With r2SCAN, we obtain for WNiP2 (space group P63/mmc) a ratio of absorption cross-section to particle volume for a small sphere suspended in water at wavelengths of 400 to 700 nm of 10 μm²/μm³ and a ratio of absorption cross-section to particle volume for a small sphere suspended in water at wavelengths of 700 to 1350 nm of 5.5 μm²/μm³. Calculations on tetragonal GaIrSr (space group P4/nmm) with r2SCAN yield a ratio of absorption cross-section to particle volume for a small sphere suspended in water at wavelengths of 400 to 700 nm of 21 μm²/μm³ and a ratio of absorption cross-section to particle volume for a small sphere suspended in water at wavelengths of 700 to 1350 nm of 4.5 μm²/μm³. Calculations on filled skutterudite Os4NdAs12 with r2SCAN yield a ratio of absorption cross-section to particle volume for a small sphere suspended in water at wavelengths of 400 to 700 nm of 6.4 μm²/μm³ and a ratio of absorption cross-section to particle volume for a small sphere suspended in water at wavelengths of 700 to 1350 nm of 1.9 μm²/μm³. Calculations on tetragonal Co2NdBaO5 (space group P4/mmm) with r2SCAN+U yield a ratio of absorption cross-section to particle volume for a small sphere suspended in water at wavelengths of 400 to 700 nm of 6.4 μm²/μm³ and a ratio of absorption cross-section to particle volume for a small sphere suspended in water at wavelengths of 700 to 1350 nm of 16 μm²/μm³. With r2SCAN, we obtain for tetragonal BiGa2In9 (space group P4/mmm) a ratio of absorption cross-section to particle volume for a small sphere suspended in water at wavelengths of 400 to 700 nm of 4.6 μm²/μm³ and a ratio of absorption cross-section to particle volume for a small sphere suspended in water at wavelengths of 700 to 1350 nm of 1.2 μm²/μm³. With r2SCAN, we obtain for rhombohedral Ga2ZnRhSc4 (space group R-3m) a ratio of absorption cross-section to particle volume for a small sphere suspended in water at wavelengths of 400 to 700 nm of 15 μm²/μm³ and a ratio of absorption cross-section to particle volume for a small sphere suspended in water at wavelengths of 700 to 1350 nm of 7.5 μm²/μm³. Calculations on monoclinic Ta2ScC2 (space group C2/c) with r2SCAN yield a ratio of absorption cross-section to particle volume for a small sphere suspended in water at wavelengths of 400 to 700 nm of 17 μm²/μm³ and a ratio of absorption cross-section to particle volume for a small sphere suspended in water at wavelengths of 700 to 1350 nm of 6.2 μm²/μm³. Calculations on tetragonal AlNiTi2 (space group P4/mmm) with r2SCAN yield a ratio of absorption cross-section to particle volume for a small sphere suspended in water at wavelengths of 400 to 700 nm of 13 μm²/μm³ and a ratio of absorption cross-section to particle volume for a small sphere suspended in water at wavelengths of 700 to 1350 nm of 5.1 μm²/μm³. With r2SCAN, we obtain for orthorhombic AlPd3Ba3 (space group Cmcm) a ratio of absorption cross-section to particle volume for a small sphere suspended in water at wavelengths of 400 to 700 nm of 26 μm²/μm³ and a ratio of absorption cross-section to particle volume for a small sphere suspended in water at wavelengths of 700 to 1350 nm of 7.8 μm²/μm³. Calculations on orthorhombic SnZn5La2 (space group Cmcm) with r2SCAN yield a ratio of absorption cross-section to particle volume for a small sphere suspended in water at wavelengths of 400 to 700 nm of 14 μm²/μm³ and a ratio of absorption cross-section to particle volume for a small sphere suspended in water at wavelengths of 700 to 1350 nm of 5.1 μm²/μm³. Calculations on tetragonal RhZrMg2 (space group I4/mmm) with r2SCAN yield a ratio of absorption cross-section to particle volume for a small sphere suspended in water at wavelengths of 400 to 700 nm of 17 μm²/μm³ and a ratio of absorption cross-section to particle volume for a small sphere suspended in water at wavelengths of 700 to 1350 nm of 5.2 μm²/μm³. Calculations on BaScNi4P4 (space group P4/mmm) with r2SCAN yield a ratio of absorption cross-section to particle volume for a small sphere suspended in water at wavelengths of 400 to 700 nm of 21 μm²/μm³ and a ratio of absorption cross-section to particle volume for a small sphere suspended in water at wavelengths of 700 to 1350 nm of 9.1 μm²/μm³. With r2SCAN, we obtain for monoclinic Cu3Pd4Ge2 (space group C2/m) a ratio of absorption cross-section to particle volume for a small sphere suspended in water at wavelengths of 400 to 700 nm of 24 μm²/μm³ and a ratio of absorption cross-section to particle volume for a small sphere suspended in water at wavelengths of 700 to 1350 nm of 4.4 μm²/μm³. Calculations on rhombohedral Y8SbAs3Te4 (space group R-3m) with r2SCAN+rVV10 yield a ratio of absorption cross-section to particle volume for a small sphere suspended in water at wavelengths of 400 to 700 nm of 10 μm²/μm³ and a ratio of absorption cross-section to particle volume for a small sphere suspended in water at wavelengths of 700 to 1350 nm of 16 μm²/μm³. With r2SCAN, we obtain for Ti2FePt (space group P4/mmm) a ratio of absorption cross-section to particle volume for a small sphere suspended in water at wavelengths of 400 to 700 nm of 14 μm²/μm³ and a ratio of absorption cross-section to particle volume for a small sphere suspended in water at wavelengths of 700 to 1350 nm of 5.5 μm²/μm³. Calculations on tetragonal Sn9YCa2 (space group P4/mmm) with r2SCAN yield a ratio of absorption cross-section to particle volume for a small sphere suspended in water at wavelengths of 400 to 700 nm of 10 μm²/μm³ and a ratio of absorption cross-section to particle volume for a small sphere suspended in water at wavelengths of 700 to 1350 nm of 1.9 μm²/μm³.